DFT results

Compound & Symmetry & Case & Theory & Remark & E_form [eV] \\
\hline
trigonal GaNi3LaB & P-31m, no. 162 & neutral Ga-site vacancy, 36-atom cell, from the pure elements & r2SCAN & doubtful & 0.98 \\
monoclinic Ca3Li4Si2N6 & C2/m, no. 12 & neutral N self-interstitial, 30-atom cell, from the pure elements & LDA & doubtful: it includes the strain energy of another functional's geometry & 1.64 \\
tetragonal NaKS & P4/nmm, no. 129 & neutral K-site vacancy, 24-atom cell, from the pure elements & revTPSS & doubtful: it includes the strain energy of another functional's geometry & 2.96 \\
rhombohedral Zn2CsBO3Cl2 & R32, no. 155 & neutral Cs-site vacancy, 36-atom cell, from the pure elements & PET-OMat-S (machine-learned potential) & - & 3.74 \\
tetragonal ScY2Mg & P4mm, no. 99 & neutral antisite Mg on the Sc sublattice, 32-atom cell, from the pure elements & r2SCAN+SOC & doubtful: it includes the strain energy of another functional's geometry & -0.05 \\
CaRhAl11 & P-1 & neutral C interstitial, 26-atom cell, from the pure elements & r2SCAN & - & 0.17 \\
hexagonal PdLa2Si3 & P6/mmm, no. 191 & neutral antisite Pd on the La sublattice (next to 12 Si), 24-atom cell, from the pure elements & PBEsol & - & 3.63 \\
hexagonal Hf3C2Sn & P63/mmc, no. 194 & neutral Sn-site vacancy, 36-atom cell, from the pure elements & r2SCAN+SOC & doubtful: it includes the strain energy of another functional's geometry & 2.54 \\
tetragonal YGe2TaO8 & I-4m2, no. 119 & neutral Ge-site vacancy (site 2 of 2), 36-atom cell, from the pure elements & SCAN & doubtful: it includes the strain energy of another functional's geometry & 7.31 \\
Pt3S2Se2Te2 & Cm & neutral S interstitial, 36-atom cell, from the pure elements & r2SCAN+rVV10 & doubtful: it includes the strain energy of another functional's geometry & 1.57 \\
AgCd3PS6 & Cc & neutral Li interstitial, 44-atom cell, from the pure elements & TM & doubtful: it includes the strain energy of another functional's geometry & -0.62 \\
monoclinic RuMo2TaGe8 & Pm, no. 6 & neutral Ge-site vacancy (site 4 of 8), 24-atom cell, from the pure elements & r2SCAN & - & 2.74 \\